Simulation summary

Si2Ti (Fddd), site-exchange disorder, long-range order parameter 0.74, where 1 is ordered and 0 random, atoms at rest, averaged over directions / r2SCAN + Kubo-Greenwood on PBEsol geometries (remark: not checked against measurements) / ρ_0 155 μΩ-cm
α-quartz SiO2 (P3221), interstitial Ag, net spin 1 μB at charge 0 and 0 μB at charge -1, in a metastable form at charge 0 / HSE06 (remark: one charge is never the lowest (negative U); from an extrapolated curve; such barriers missed their lab check, and real ones can be far lower) / classical hole capture barrier at charge -1 from the configuration coordinate diagram 2.37 eV
bare AlN(10-10), band of the antisymmetric Al-N stretch of N bonded to three Al and Si (mixed with the skeletal bend at Al bonded to four N; one mode per cell) at the reacting site after the step SiMe3(NMe2) → SiMe3* + NMe2*, 0.9 nm² cell / rev-vdW-DF2 (remark: the product may have lower forms) / mean length of the bonds involved in the stretch 1.935 angstrom
a-In–Ga–Zn–O with cation ratio In:Ga:Zn = 2:1:3, Zn atom (bonded to 5 O; to 4 O without the defect; 2.46 Å from the defect) at interstitial H (charge -1; as a hydroxyl; nearest metals Ga at 2.4 Å, Zn at 2.5 Å, Zn at 2.5 Å, In at 2.5 Å and Zn at 2.6 Å) / HSE06 on r2SCAN geometries (remark: such values missed their lab check; a learned potential made the glass; it may ionize in a larger cell; metals trap two of the electrons, and in HSE06 such forms are almost never as stable as charge +1; includes a lasting rearrangement of the glass; the sign means little, as η is near 1) / C_Q(⁶⁷Zn) -21.9 MHz
isolated neutral V–As diatomic system, lowest electronic state found, spin-unrestricted / scalar-relativistic MP2 (remark: unlike r2SCAN's) / net number of unpaired spins at a separation of 1 Å 0.00 / net number of unpaired spins at a separation of 1.5 Å 2 / net number of unpaired spins at a separation of 1.8 Å 0.00
melt-quenched amorphous InGaZnO4 (quench rate 3 K/ps), O atom (bonded to 2 In, 1 Ga and 1 Zn at 1.96 to 2.26 Å), defect-free, quenched sample 5 / LAK on r2SCAN geometries (remark: such values missed their lab check; a learned potential made the glass; the sign means little, as η is near 1) / ¹⁷O C_Q -1.94 MHz
the gas-phase dissociative electron attachment e⁻ + TaCl3(OMe) → TaCl3 + OCH3⁻ / B2GP-PLYP-D3(BJ)//ωB97X-D3(BJ) (remark: not checked against measurements; a ground state's spin is unsure) / 0 K thermochemical threshold energy 3.13 eV
the gas-phase dissociative ionization e⁻ + CClI2 → CI2 + Cl⁺ + 2 e⁻ / CCSD(T)//ωB97X-D3(BJ) (remark: not checked against measurements) / 0 K thermochemical threshold energy 15.88 eV
Si(001)-(2×1), bare except at the reaction site, reaction H* + H* → H2(g) (recombinative desorption) at neighbouring atoms of two dimers in one row (Ge-H and Ge-H), 2.36 nm² cell / HSE06-D3(BJ)//r2SCAN+rVV10 (remark: not checked against measurements; a state with two lone dangling bonds may have a lower, spin-polarized form) / reaction energy with products at infinite separation 1.14 eV / surface reaction energy excluding product desorption 1.04 eV / desorption energy of the gaseous product 0.10 eV
gaseous Ta(NtBu)Br2⁻, singlet, anion of: dibromo(tert-butylimido)tantalum / B2GP-PLYP-D3(BJ)//ωB97X-D3(BJ) (remark: a ground state's spin is unsure) / E(triplet) − E(singlet) 0.18 eV
NW (Pm-3m), Co substituting for N / r2SCAN / q_Bader(Co) 0.43 e / local magnetic moment on Co 1.81 μ_B / trace of the relaxation volume tensor 4.1 Å3 / nearest Co–N separation 2.10 angstrom / nearest Co–W separation 2.68 angstrom
bare TiN(100) surface, reaction [C4H9S]* + MoCp2H2 → H* + [C4H9S]MoH(C5H5)2 (MoCp2H2 = bis(cyclopentadienyl)dihydridomolybdenum) at a full inhibitor layer of butanethiol (bound by BuSH → C4H9S* + ½ H2; 5.6 per nm²), less one molecule per cell,, 1.78 nm² cell, gas at 10 Pa / transition-state theory on r2SCAN+rVV10 (remark: not checked against measurements; a higher saddle may lie on the way; from a constrained structure, not a true saddle; other bonds change too; the reference layer relaxed to a lower form; with estimated vibrations) / log10 of net reaction events per site per second at 150 °C, disregarding competing reactions -27.6 / log10 of net reaction events per site per second at 250 °C, disregarding competing reactions -22.5 / log10 of net reaction events per site per second at 350 °C, disregarding competing reactions -19.0
tetragonal GeO2, F substituting for O adjacent to a vacancy on the O sublattice, in its lowest form at each charge / HSE06 (remark: the pair may not be bound; not checked against measurements) / lowest eigenvalue of the elastic dipole tensor in charge state +3, with the Fermi level at the VBM (positive for lattice expansion) -7.5 eV / second-largest principal value of the elastic dipole tensor P_ij at q = +3 with the Fermi level at the valence band edge (positive sign for expansion) 11.1 eV / most positive principal value of the elastic dipole tensor for charge state +3, Fermi level pinned at the VBM (positive for an expansive defect) 27.1 eV
a-In–Ga–Zn–O with cation ratio In:Ga:Zn = 2:3:1, Ga atom (bonded to 4 O; 3.26 Å from the defect) at interstitial H (charge +1; as a hydroxyl; nearest metals Ga at 2.6 Å, Zn at 2.6 Å, Ga at 2.6 Å, Ga at 2.9 Å and Ga at 3.3 Å) / LAK on r2SCAN geometries (remark: such values missed their lab check; a learned potential made the glass) / ⁷¹Ga NMR quadrupolar coupling parameter C_Q 16.0 MHz
a-In–Ga–Zn–O with cation ratio In:Ga:Zn = 2:2:1, O atom (bonded to 1 In and 2 Ga at 1.86 to 2.18 Å), defect-free, quenched sample 6 / r2SCAN (remark: such values missed their lab check; a learned potential made the glass; the sign means little, as η is near 1) / ¹⁷O C_Q 3.63 MHz / quadrupole asymmetry parameter η 0.90
Ca and Zr co-doped wurtzite AlN (8.33% and 8.33% of cation sites, respectively), stress-free, one quasi-random Al40Ca4Zr4N48 cell / LDA / longitudinal wave velocity along the c axis at constant electric displacement 9.30 km/s
the gas-phase dissociation P(O)H⁺ → PO + H⁺ / ωB97M-V//ωB97X-D3(BJ) (remark: not checked against measurements) / reaction energy for dissociation at 0 K 5.96 eV
gas-phase dissociative ionization e⁻ + MoEtCl3 → MoCl3⁺ + C2H5 + 2 e⁻ / PBE0-D3(BJ)//ωB97X-D3(BJ) (remark: not checked against measurements) / 0 K thermochemical threshold energy 11.14 eV
Ru(0001)-supported Zn5 cluster, unreacted with the surface / PBEsol (remark: the same calculation in r2SCAN+rVV10 missed its lab check; a larger cell may hold a lower, longer shape) / energy of the heaped or upright form less the flat-lying form 0.68 eV
B6K (Pm-3m), r2SCAN structure / r2SCAN / resistivity–mean free path product, constant-λ approximation 17.5 ×10⁻¹⁶ Ω m²
bixbyite In2O3 (Ia-3), Cu substituting for In, S6-symmetric In site, charge +2, no free-carrier scattering / PBEsol (partly with r2SCAN force constants) + T-matrix and Boltzmann transport (remark: the same calculation in r2SCAN missed its lab check on dopants that give free carriers; the defect's scattering is probably a little low; sensitive to a small gap between the defect's levels) / defect concentration at which κ_latt(300 K) is 10% below its defect-free value 1e+20 cm^-3
silicon-doped, cation-deficient GaN, hexagonal BN-like polymorph with planarity enforced, 6.25% dopant and 2.08% compensating vacancies on cation sites, stress-free, one quasi-random Ga44Si3N48 cell / LDA (remark: not checked against measurements) / unit-cell parameter a 3.257 angstrom / unit-cell edge c 4.666 angstrom
gaseous GeCl3 / PBE0-D3(BJ) / distance from the central Ge to the ligand Cl atom 2.149 angstrom / IAO atomic charge at the Ge center 0.78 e / QTAIM atomic charge q(Ge) at the central atom 1.49 e
amorphous In-Ga-Zn oxide (In:Ga:Zn = 5:1:3), In atom (bonded to 5 O at 2.02 to 2.21 Å), defect-free, quenched sample 2 / r2SCAN (remark: such values missed their lab check, which had only other elements; a learned potential made the glass; the sign means little, as η is near 1) / quadrupole coupling constant C_Q of ¹¹⁵In -177 MHz / quadrupole asymmetry parameter η 0.97